an O vacancy near the interface of amorphous SiO2 on amorphous InGaZnO4 (model 2), 4.4 Å into the amorphous InGaZnO4 from interface 2, at a site bonded to 1 Ga + 1 In + 1 Zn
functional: hybrid DFT (HSE06)
remark: one site in one model; one charge is only metastable; the defect moves or rebonds away from this site; a nearby site is lower; a lower state of another sort isn't counted; not converged with the cell's size; a lower structure may be missing; this method missed its lab check
thermodynamic charge-state transition energy (+2/+1) measured from the valence band top of amorphous InGaZnO₄: 4.13 eV
(+2/+1) charge transition level below the CBM of amorphous InGaZnO₄: -1.51 eV
thermodynamic charge-state transition energy (+2/+1) measured from the valence band top of amorphous SiO₂: 4.88 eV
(+2/+1) charge transition level below the CBM of amorphous SiO₂: 2.60 eV

gas-phase reaction Ir(MeCp)(chd) → Ir(chd) + MeCp, chd: 1,3-cyclohexadiene
functional: a collision-limit estimate on PBE0-D3(BJ) with Lindemann falloff
remark: not checked against measurements
log10(k_max / s⁻¹) at 300 °C in 100 Pa N₂, with k_max an upper bound on the rate constant: -25.7

the aqueous half-reaction [CrF(H2O)5]²⁺ + e⁻ ⇌ [CrF(H2O)5]⁺
functional: r2SCAN-D4/SMD//B3LYP-D4 with 12 explicit outer waters
remark: the method's mean absolute error on like measurements is 0.30 V
standard reduction potential on the SHE scale: -0.95 V

a-Si₃N₄ with an areal density of 4.3 per nm² for NH₂ and 4.3 per nm² for NH, (2,4-dimethylpentadienyl)(ethylcyclopentadienyl)ruthenium adsorbed, 10 Pa gas pressure, 1.16 nm² cell
functional: transition-state theory on r2SCAN+rVV10
remark: not checked against measurements; one patch of a glass that a learned potential made; the slab has a lower form
lg θ_eq for molecular adsorption at 250 °C, with no reactions considered: -5.8

C (Fd3̄m), substitutional Ga (Ga_{C}), spin state with total moment 2 μB for defect charge +1 and 1 μB for defect charge 0
functional: HISS
remark: this method missed its lab check
(+/0) defect level above the top of the valence band: 0.20 eV
donor ionization energy (+/0): 5.82 eV

InGaZnO₄ (amorphous, low density, 5.24 g/cm³), O atom (bonded to 3 In and 1 Ga; 2.66 Å from the defect) at interstitial H (charge +1; as a hydroxyl; nearest metals Zn at 2.4 Å, In at 2.6 Å, In at 2.9 Å, In at 3.1 Å and Ga at 3.2 Å)
functional: DFT (r2SCAN)
remark: not checked against measurements; a learned potential made the glass; without the cell's charged background, about 0.2 eV higher per unit of positive charge; with the core hole its sign may differ
initial-state contribution to the O 1s binding energy shift from the average over O atoms in the defect-free film: 0.30 eV
defect-induced initial-state shift in the O 1s binding energy of the same atom: 0.10 eV

amorphous In-Zn oxide (In:Zn = 2:1), In atom (bonded to 6 O; 3.70 Å from the defect) at an O vacancy (charge 0; the missing O was bonded to 2 In and 2 Zn; nearest metals In at 1.7 Å, Zn at 2.2 Å, In at 2.4 Å, Zn at 2.6 Å and Zn at 3.3 Å)
functional: HSE06 on r2SCAN geometries
remark: such values missed their lab check, which had only other elements; a learned potential made the glass
¹¹⁵In nuclear quadrupole coupling constant (C_Q): -214 MHz

Si0.5Ge0.5(100)-(2×1), with one H on each dimer atom, cell's unreacted Ge-H bonds (4, held in place) around the step Si-H* + SiMe3(NMe2) → Si-SiMe3* + HNMe2, 1.2 nm² cell
functional: PBEsol Born charges
remark: not checked against measurements; one random arrangement of the alloy; the product may have lower forms; rough, from few k-points
total stretching-mode intensity I_IR after the reaction step (surface-normal field): 82 km/mol

BeO (P6₃mc), (0001) intrinsic stacking fault with ...ABABCACA... stacking, 2% in-plane biaxial compression, periodic images 48 Å apart
functional: HSE06 on r2SCAN geometries
remark: not checked against measurements
calculated decrease in band gap: 0.408 eV
ΔE_VBM (E_VBM minus that of the perfect crystal): 0.046 eV
conduction band offset relative to the perfect crystal (positive upward): -0.362 eV
calculated bandgap of the fault-free crystal: 9.871 eV

clean TiN(100) slab, C atom (bonded to 2 H, C and Al; one of 2 alike) of intact adsorbed AlEt3, adsorbed at an areal density of 0.86/nm²
functional: r2SCAN ΔSCF on r2SCAN+rVV10 geometries
remark: not checked against measurements
initial-state part of the C 1s shift (relative to C bonded to 2 H, C and Al in gaseous AlEt3, after adding the adsorbate-free surface's work function): -0.17 eV

reaction Rh(C2H4)2(Cp)* → Rh(C2H4)2* + (Cp)* on Si-terminated MnP-type RhSi(011) (axes b < a < c)
functional: rev-vdW-DF2
remark: this method puts whole depositions too far uphill
ΔE_rxn (species adsorbed separately): -1.70 eV

amorphous SiO2 with 4.1 OH per nm², gain peak (mostly the O-H stretch of hydrogen-bonded OH bonded to Si; the higher in wavenumber of 2 such) in the infrared difference spectrum (after less before, reacting groups only, field normal to the surface, 20 cm-1 line width) of the step O-H* + SiMe3(NMe2) → O-SiMe2(NMe2)* + CH4, 1.5 nm² cell
functional: r2SCAN+rVV10
remark: not checked against measurements; one small patch, and a learned potential made the glass; noisy force constants; the product may have lower forms
IR intensity gain per cell, expressed as a single line of equal peak height: 14 km/mol

CH₂OH* → HCHO* + H* on Ru/Si-terminated RuSi(110) with the CsCl structure
functional: RPBE//rev-vdW-DF2
forward barrier E_a,fwd, referenced to the adsorbed reactant: 0.69 eV

cubic In₂O₃, N-Si pair (N_{O}–Si_{In}), charge +3, spin 1/2, on the In site with 6 O at a mean 2.19 Å, about C1 symmetry, nucleus: In with 5 O at 2.12 to 2.15 Å, 3.0 Å from the atom with the most spin
functional: PBEsol on HSE06 geometries
remark: the isotropic part lacks core polarization
A_iso(¹¹⁵In): -14.2 MHz
b(¹¹⁵In) (A∥ = a + 2b): 1.04 MHz

gaseous RhMe(CO)4, name: tetracarbonyl(methyl)rhodium
functional: B2GP-PLYP-D3(BJ)//ωB97X-D3(BJ)
remark: not checked against measurements
vertical ionization energy: 9.01 eV
adiabatic IP: 8.11 eV

gas-phase dissociative electron attachment e⁻ + SiHMeCl2 → SiHCl2⁻ + CH3
functional: B2GP-PLYP-D3(BJ)//ωB97X-D3(BJ)
remark: not checked against measurements
0 K thermochemical limit for the reaction: 1.62 eV

the reaction CCHCHCHCHC* → CCHCHCHCC* + H* on Si-terminated TiSi(210) (axes b < c < a)
functional: rev-vdW-DF2
TS C···H distance (bond cleavage): 1.63 Å
ν‡ (magnitude of the imaginary frequency, fixed slab): 1023 cm-1
net atomic Bader charges summed over the adsorbate in the transition state: -3.21 e
zero-point energy correction to the forward activation energy: -0.19 eV

unmodified (1̄11) face of monoclinic-phase HfO₂, etch step CCl4(g) → CCl3 (near the surface, with no covalent bond to it) + Cl (on 1 Hf), where the CCl3 is held as a cation (CCl4 breaking its C-Cl bond), 1.31 nm² supercell
functional: r2SCAN+rVV10
remark: the saddle may be that of another motion
Bader charge on the reacting Hf atom in the transition state: 2.68 e
Bader charge on the reacting O atom in the transition state: -1.36 e
Bader charge on the reacting C atom in the transition state: 0.47 e
Bader charge on the reacting Cl atom in the transition state: -0.71 e

gaseous RuCp, name: (cyclopentadienyl)ruthenium
functional: binary-encounter-Bethe (BEB) theory on Hartree-Fock orbitals with an ωB97M-V threshold
remark: not checked against measurements; Hartree-Fock's electronic state may differ from DFT's
total cross section for ionization by electron impact at 50 eV: 17.1 Å²
total cross section for ionization by electron impact at 70 eV: 17.9 Å²
total cross section for ionization by electron impact at 100 eV: 17.3 Å²
total cross section for ionization by electron impact at 200 eV: 13.8 Å²
total cross section for ionization by electron impact at 500 eV: 8.11 Å²
total cross section for ionization by electron impact at 1000 eV: 4.92 Å²

B-doped Si₃Ge (P-4m2, 6.25% of Ge sites substituted, 7.5×10²⁰ cm⁻³), periodically doped ordered alloy, neutral impurities, r2SCAN cell parameters from before doping, excluding SOC
functional: LAK on r2SCAN geometries
remark: the same calculation in HSE06 missed its lab check
calculated doping-induced change in the separation of the host-like conduction and valence band edges: 0.009 eV

TiNi2Cu (Pmmn), with the a axis shorter than b
functional: DFT (PBEsol)
remark: not checked against measurements
ħ²ω_p² (Drude, E ∥ a): 22.6 eV²
bb component of the squared intraband plasma frequency, (ħω_p,bb)²: 19.7 eV²
c-axis Drude plasma energy squared: 9.20 eV²

monolayer HfS2 on a polar monolayer of α-In2Se3-type Ga2S3, 1×1 on 1×1 cells, the polar layer strained to fit, the polar layer's dipole away from HfS2, which lies on its sixfold side
functional: rev-vdW-DF2
remark: not checked against measurements
valence-band maximum (VBM) energy of HfS₂ aligned to the vacuum beneath the polar layer: -5.150 eV
conduction band offset ΔE_c (HfS₂ minus polar layer): -0.163 eV
HfS₂ CBM referenced to the vacuum level on the polar-layer side: -4.023 eV

4H-SiC (P6₃mc), N at an interstitial site (Nᵢ), 4H polytype, charge +2, spin 1/2, about Cs symmetry, nucleus: C with 4 Si at 1.84 to 1.90 Å, 3.66 Å from the atom with the most spin, mean of 4 alike
functional: hybrid DFT (HSE06)
isotropic ¹³C hyperfine coupling constant: 7.98 MHz
¹³C anisotropic hyperfine parameter b (A∥ = a + 2b): 2.76 MHz
Voronoi atomic spin population ρ: 0.023 electrons
spin-up minus spin-down s occupation in the atom's PAW sphere: 0.002 electrons
PAW-sphere p spin population of the atom: 0.013 electrons

PtAl₂(211) surface (Fm3̄m)
functional: rev-vdW-DF2
remark: not checked against measurements; the surface reconstructs far from this termination
workfunction: 4.5 eV

D8m W₅Si₃
functional: RPBE + Boltzmann transport
remark: the same calculation in r2SCAN missed its lab check; the mean free path is too short for Boltzmann transport to be reliable
ρ_ph along the a axis at 673 K: 127 uOhm cm
electron-phonon resistivity at 673 K along [001]: 154 uOhm cm
direction-averaged phonon-limited resistivity at 673 K: 135 uOhm cm

Cu (Fm-3m), Zn-O pair (Zn on Cu's site and interstitial O), 108-site supercell
functional: PBEsol on rescaled r2SCAN geometries
remark: not checked against measurements; only an order of magnitude, with no vibrational entropy
equilibrium log₁₀[c_pair/(c_1 c_2)] in dilute solution at 100 °C (c_1 and c_2 for unpaired atoms, all concentrations per host atom): 1.9
equilibrium log₁₀[c_pair/(c_1 c_2)] in dilute solution at 400 °C (c_1 and c_2 for unpaired atoms, all concentrations per host atom): 1.7

wurtzite ZnO with Mg on 50% of the cation sites, with the dopants filling adjacent basal planes in turn, stress-free, Zn24Mg24O48 cell, lowest unconstrained path found for polarization reversal in 48 formula units
functional: HSE06 on r2SCAN+rVV10 geometries
remark: not checked against measurements; its saddle is one of uniform reversal
ferroelectric switching barrier: 46.4 meV per formula unit

the gas-phase dissociative electron attachment e⁻ + GaMe(NH3) → Ga(NH3)⁻ (as loosely held pieces) + CH3
functional: PBE0-D3(BJ)//ωB97X-D3(BJ)
remark: not checked against measurements
0 K thermochemical limit for the reaction: 2.38 eV

Si(100)-(2×1) with the dangling bond of every dimer atom saturated by one H, surface Si atom (bonded to 3 Si, and to Ru of the adsorbate; 1.3 Å below the adsorbate-free surface's top heavy atom; one of 2 alike) beside the adsorbed product of the step Si-H* + RuCp2 → Si-Ru(C5H5)* + CpH, adsorbed at an areal density of 0.85/nm²
functional: PBEsol ΔSCF on r2SCAN+rVV10 geometries
remark: its lab check passed, but had no case like this; the product may have lower forms
Si 2p3/2 core ionization energy (relative to the vacuum level of the surface with no adsorbate, calibrated using one experimental peak): 103.72 eV
Si 2p3/2 core-level shift with respect to the substrate line: -0.27 eV

bare Ru(0001), reaction [C5HF6O2]* + Hf(NMe2)4 → NMe2* + [C5HF6O2]Hf(NMe2)3* (Hf(NMe2)4 = tetrakis(dimethylamido)hafnium) at a full inhibitor layer of hexafluoroacetylacetone (enol) (bound by Hhfac → C5HO2F6* + ½ H2; 2.5 per nm²), 1.57 nm² cell, gas at 10 Pa
functional: transition-state theory on rev-vdW-DF2//r2SCAN+rVV10
remark: not checked against measurements; from a constrained structure, not a true saddle; with estimated vibrations
log10 of the forward rate constant from the adsorbed state (s⁻¹) at 250 °C: -20.1

polar orthorhombic Hf₀.₅Zr₀.₅O₂ containing Si on 6.25% of cation sites and uncompensated V_O on 3.12% of O sites, σ = 0, Hf₁₅Zr₁₅Si₂O₆₂ SQS (one configuration), monodomain, direction 1 = longest axis, direction 3 = +P defined from the fluorite structure
functional: DFT (r2SCAN)
remark: not checked against measurements; the polar phase is strongly distorted; uncertain, as one strain is very soft
d31 piezoelectric coefficient: -8.9 pm/V
d32 piezoelectric coefficient: -0.5 pm/V
d15 piezoelectric coefficient: -13.2 pm/V
d24 piezoelectric coefficient: 8.2 pm/V

reaction of H₂O₂ with Si(OSiH₃)F₂–OSiH₃ (model compound for SiO₂) in water that cleaves the Si–O linkage but not the reagent's O–O bond, 3 extra explicit H2O, [etchant] = 1 M, associative pathway
functional: ωB97M-V/SMD//B3LYP-D4
remark: this method missed its lab check
ΔE_elec of the reactant complex vs. separated reactants: -32.7 kJ mol⁻¹
relative electronic energy of TS1 (Si–O formation and H transfer, separated reactants set to zero): -8.8 kJ mol⁻¹
electronic energy of the intermediate adduct with respect to the isolated reactants: -13.9 kJ mol⁻¹
electronic energy ΔE_el of the second TS (H transfer with rupture of the Si–O bond) referenced to the infinitely separated reactants: 12.8 kJ mol⁻¹
E_elec(PC) rel. to isolated reactants: 5.2 kJ mol⁻¹